Q: What does r²SCAN give for a nearest-neighbor C_O–C_O pair in monoclinic gallia (net charge +2, oxygen site of coordination number 3, defect symmetry C1)?
A: The bond length C-C (at the defect) is 1.248 Å and the net spin moment is 0 μB.

Q: What does LAK give for Y2Al (Pnma) (r2SCAN structure, axes b < a < c)?
A: The ballistic conductance per area (across the (001) plane) is 0.308 ×10¹⁵ S/m², the ballistic conductance per area (across the (100) plane) is 0.313 ×10¹⁵ S/m², the ballistic conductance per area (across the (010) plane) is 0.238 ×10¹⁵ S/m², the ballistic conductance per area (across the (110) plane) is 0.280 ×10¹⁵ S/m², the ballistic conductance per area (across the (101) plane) is 0.297 ×10¹⁵ S/m² and the ballistic conductance per area (across the (011) plane) is 0.266 ×10¹⁵ S/m².